Calculated properties

compound	symmetry	method	result	experimental value
Mn5O4	Cm	DFT (r2SCAN)	compression modulus 122 GPa	-
Tl2Te	P63/mmc	DFT (r2SCAN)	formation energy from the elements -0.34 eV/atom	Tl2Te (C2/c): formation enthalpy -19.2 kcal/mol (298 K)
Se6S	C2, no. 5	DFT (r2SCAN)	calculated Eg^dir 1.64 eV	-
MnNi3Pt4(101) surface	I4/mmm, no. 139	DFT (r2SCAN)	γ_surf 1.75 J/m2	-